We ran GGA-PBEsol on W2ReS6O3 (Cmmm) and found that its density ρ is 4.929 g/cm^3, its mean nearest-neighbour (NN) spacing is 2.106 Å, its lattice constant a is 9.087 Å, its unit-cell edge length b is 15.63 Å, its lattice constant c is 3.768 Å and its average distance from the Re site to its 2 nearest neighbors is 1.884 Å.
We ran GGA-PBE on C1 Ca4 I2 S1 (C2/m, No. 12) and found that its density ρ is 3.517 g/cm^3, its mean nearest-neighbour (NN) spacing is 2.768 Å, its lattice constant a is 15.01 Å, its unit-cell edge length b is 4.058 Å, its lattice constant c is 7.209 Å and its lattice angle β of the conventional cell is 99.77 deg.